Calculated properties

At the scalar-relativistic Hartree-Fock level, an isolated neutral Ir–Bi atom pair (lowest-lying state found, measured from the free-atom dissociation limit) (remark: not checked against measurements; lacks spin-orbit coupling, which matters here) shows an interaction energy (2 Å apart) of 5.160 eV, an interaction energy (2.2 Å apart) of 1.692 eV and an interaction energy (2.4 Å apart) of 0.255 eV.
At the rev-vdW-DF2//r2SCAN+rVV10 level, the reaction O-H* + GaEt3 → O-GaEt2* + C2H6 (first ligand exchange) on hydroxylated monoclinic HfO2(-111), with 2.3 terminal OH and 2.3 bridging OH per nm² (1.31 nm² cell) (remark: r2SCAN+rVV10 missed its lab check on barriers; a higher saddle may lie on the way; other bonds change too) shows an activation barrier (from the adsorbed state) of 0.69 eV, a transition-state energy (relative to the separated reactants) of -0.55 eV and a reverse barrier (from the adsorbed products) of 0.95 eV.
According to rev-vdW-DF2, the reaction Ru(acac)2(CO)2* → Ru(acac)(CO)2* + acac* on Ru(0001) precovered with 1.9 acac per nm² (1.59 nm² cell, acac: acetylacetonate) (remark: this method missed its lab check on clean surfaces' barriers; a lower path may have been missed; any barrier to entering the layer is left out; DFT didn't follow the whole path) has an energy of the transition state relative to the gas-phase reactant of -1.28 eV.
At the r2SCAN ΔSCF on r2SCAN+rVV10 geometries level, an F atom (bonded to W, and to 2 Mo of the surface; one of 2 alike) of intact adsorbed WF6 on bare Mo(110) surface (0.89 nm⁻² coverage) (remark: its lab check passed, but had no case like this; partly dissociated, with a bond stretched by over 18%; at best metastable, as a reacted form is lower) shows a core-level F 1s binding energy (from the Fermi level, calibrated to one measured line) of 684.17 eV.
At the PBEsol level, C solutes at the asymmetric Σ75 52.2° (3 -4 0)/(2 -11 10) interface in fcc Ir (minimum-energy arrangement found, solute density 1.8 atoms nm⁻²) (remark: not checked against measurements) shows a segregation energy from its most stable site in bulk Ir (negative if bound) (mean per solute atom) of -1.78 eV.
According to r²SCAN, a Ga atom (bonded to 4 O; 2.80 Å from the defect) at interstitial H (charge +1; as a hydroxyl; nearest metals In at 2.6 Å, In at 2.6 Å, In at 2.7 Å, Ga at 2.8 Å and Ga at 2.8 Å) in low-density amorphous structure of InGaZnO4 at 5.53 grams per cubic centimetre (remark: not checked against measurements; a learned potential made the glass; includes a lasting rearrangement of the glass; without the cell's charged background, about 0.2 eV higher per unit of positive charge; with the core hole its sign may differ) has an initial-state Ga 1s binding-energy shift (relative to its element's mean in the defect-free film) of 0.06 eV and an initial-state Ga 1s binding-energy shift (relative to the same atom without the defect) of -0.23 eV.
According to r2SCAN+rVV10//rev-vdW-DF2, AlH2(CH3)* on Al-terminated θ-CuAl2(001) (remark: the same calculation in rev-vdW-DF2 missed its lab check) has an adsorption energy (negative if bound) of -2.15 eV and a formation energy (against Al(s), CH4(g) and H2(g)) of -0.40 eV.
At the rev-vdW-DF2//r2SCAN+rVV10 level, ethanethiol adsorbed on clean TiN(100) (1.16 nm² supercell) (remark: not checked against measurements) shows a molecular adsorption energy (negative if bound) of -0.76 eV.
According to r²SCAN, interstitial Ti in 4H-SiC (space group P63mc) (net spin 0 μB at charge +4 and 1 μB at charge +3) (remark: an unsure charge correction; one charge would lose its carrier to a band; such energies were too low in their lab check) has a vertical emission energy if radiative (electron capture at charge +4) of 2.25 eV and a vertical photoionization energy (hole release from charge +4) of 0.36 eV.
At the r2SCAN ΔSCF level, an In atom (with a share of the trapped electrons; neighbours O at 2.06, 2.24 and 2.29 Å; H at 2.13 Å; nearest metal In at 2.75 Å; 1.7 Å from the defect) at an O vacancy holding one H (charge -1; as H on metal; the missing O was bonded to 3 In; nearest metals In at 1.7 Å, In at 2.1 Å, In at 2.3 Å, Ga at 3.0 Å and Zn at 3.1 Å) in amorphous In-Ga-Zn-O (In:Ga:Zn = 4:2:3) (remark: not checked against measurements; a learned potential made the glass; it may ionize in a larger cell; metals trap two of the electrons, and in HSE06 such forms are almost never as stable as charge +1; without the cell's charged background, about 0.2 eV higher per unit of positive charge) shows a core-level In 3d binding-energy shift (relative to its element's mean in the defect-free film) of -0.39 eV.
At the RPBE ΔSCF on r2SCAN+rVV10 geometries level, a surface Rh atom (bonded to 9 Rh, and to W of the adsorbate; level with the adsorbate-free surface's top heavy atom) beside reacted WCl6 (split into Cl5W (on Rh) and Cl (on Rh)) on bare Rh(111) surface (1.01 nm⁻² coverage) (remark: its lab check passed, but had no case like this; other products may be lower) shows a core-level Rh 3d5/2 binding energy (from the Fermi level, calibrated to one measured line) of 307.22 eV and a core-level Rh 3d5/2 binding-energy shift (relative to the substrate's own line) of 0.00 eV.
According to r2SCAN on HSE06 geometries, a Sb–C defect pair (Sb_Si–C_i) in elemental silicon (charge 0, spin 1/2, about Cs symmetry, nucleus: Si with 1 C at 1.77 Å, 2 Si at 2.31 Å and 1 Sb at 2.67 Å, 2.74 Å from the atom with the most spin) has a net spin on the atom (in its Voronoi cell) of 0.017 electrons.
At the r²SCAN level, an O atom (bonded to 2 In, 1 Ga and 1 Zn; 3.15 Å from the defect) at interstitial H (charge +1; as a hydroxyl; nearest metals In at 2.4 Å, In at 2.8 Å, Zn at 2.8 Å, In at 2.8 Å and In at 2.9 Å) in amorphous In-Ga-Zn-O (In:Ga:Zn = 3:1:1) (remark: not checked against measurements; a learned potential made the glass; without the cell's charged background, about 0.2 eV higher per unit of positive charge; with the core hole its sign may differ) shows an initial-state O 1s binding-energy shift (relative to its element's mean in the defect-free film) of 0.17 eV and an initial-state O 1s binding-energy shift (relative to the same atom without the defect) of -0.01 eV.
At the r²SCAN level, layered hexagonal (held flat) AlN with Zn on 8.33% of the cation sites and Si on 8.33% of the cation sites (clamped to the wurtzite phase's (0001) plane at +1% biaxial strain, one quasi-random Al40Zn4Si4N48 cell) (remark: the same calculation in HSE06 missed its lab check) shows a calculated band gap (counting any defect levels) of 3.7 eV.
According to HSE06, a P–O defect pair (P_Si–O_i) in beta-trisilicon tetranitride (net charge 0, electron spin 1/2, roughly Cs local symmetry) has a net spin on all the N atoms of 0.98 electrons, a net spin on all the O atoms of 0.00 electrons, a net spin on all the P atoms of 0.00 electrons and a net spin on all the Si atoms of 0.02 electrons.
At the ωB97M(2)//PBE0-D3(BJ) level, the gas-phase reaction InMe2(OiPr) + HF → InMe2F + iPrOH (remark: not checked against measurements) shows a reaction enthalpy at 298 K of -41.1 kJ/mol.
According to r2SCAN+rVV10, P6_3mc ZnO ((0001)-oriented film, ε = -2% (biaxial), monodomain) has a clamped-ion piezoelectric constant e33 of -0.73 C/m², an internal-strain part of the piezoelectric constant e33 of 1.83 C/m² and a clamped-ion elastic constant C33 of 349 GPa.
According to LAK on r2SCAN geometries, a Zn atom (bonded to 4 O; 3.47 Å from the defect) at an O vacancy holding one H (charge +1; as H on metal; the missing O was bonded to 1 Ga and 3 Zn; nearest metals Zn at 1.8 Å, Zn at 1.9 Å, Zn at 2.3 Å, Ga at 2.8 Å and Zn at 3.3 Å) in amorphous In-Ga-Zn-O (In:Ga:Zn = 1:3:6) (remark: such values missed their lab check; a learned potential made the glass) has a quadrupole coupling C_Q of ⁶⁷Zn of 19.8 MHz.
According to r2SCAN+rVV10 on rev-vdW-DF2 geometries, an ordered monolayer of the amine C18H39N (R-NH2 → RNH2*, R = octadecyl) on clean tungsten (110) surface (remark: not checked against measurements; a small difference, which magnifies errors) has a reaction energy per added molecule (on going from 3.54 to 4.04 per nm², negative if favourable) of -2.2 eV and a reaction energy per added molecule (on going from 4.04 to 4.72 per nm², negative if favourable) of -2.0 eV.
According to RPBE on rescaled r2SCAN geometries (VASP), Ir_Ag at the ISF on the (111) plane in elemental silver (space group Fm-3m, no. 225) (remark: not checked against measurements) has a segregation energy (on the site nearest the fault plane, negative if bound) of 0.032 eV and a segregation energy (on the lowest site near the fault, negative if bound) of 0.000 eV.
At the DD-r2SCAN level, a Zn-on-Sn substitution in rutile stannic oxide (most favourable atomic arrangement for each defect charge) (remark: the supercell may bias an open shell's anisotropy; not checked against measurements) shows a slope of the formation energy with tensile biaxial strain in the (001) plane (charge -1, Fermi level at the valence band top) of -73 meV/% and a slope of the formation energy with tensile strain under uniaxial stress along [100] (charge -1, Fermi level at the valence band top) of -14 meV/%.
According to binary-encounter-Bethe (BEB) theory on Hartree-Fock orbitals with an ωB97M-V threshold, gaseous SiF3(dmp) (name: (3-dimethylaminopropyl)trifluorosilane) (remark: not checked against measurements) has a total electron-impact ionization cross section at 70 eV of 18.4 Å², a total electron-impact ionization cross section at 100 eV of 18.8 Å², a total electron-impact ionization cross section at 200 eV of 15.9 Å², a total electron-impact ionization cross section at 500 eV of 9.78 Å² and a total electron-impact ionization cross section at 1000 eV of 6.05 Å².
According to B2GP-PLYP-D3(BJ)//ωB97X-D3(BJ), the gas-phase dissociative ionization e⁻ + HfCpBr → HfBr + Cp⁺ + 2 e⁻ (remark: not checked against measurements; a ground state's spin is unsure; spin-contaminated) has a thermochemical threshold energy at 0 K of 12.98 eV.
According to transition-state theory on ωB97M-V//r2SCAN+rVV10, the reaction O-H* + HfCpCl3 → O-HfCl3* + CpH (HfCpCl3 = trichloro(cyclopentadienyl)hafnium) on hydroxylated monoclinic ZrO2(-111), with 4.5 bridging OH per nm² (1.33 nm² cell, gas at 10 Pa) (remark: r2SCAN+rVV10 missed its lab check on sticking probabilities; a higher saddle may lie on the way; includes a rearrangement of the surface) has a log10 of the net rate per site in s⁻¹, ignoring competing reactions (150 °C) of -1.4, a log10 of the net rate per site in s⁻¹, ignoring competing reactions (250 °C) of 1.4, a log10 of the net rate per site in s⁻¹, ignoring competing reactions (350 °C) of 3.3 and a log10 of the net rate per site in s⁻¹, ignoring competing reactions (450 °C) of 4.0.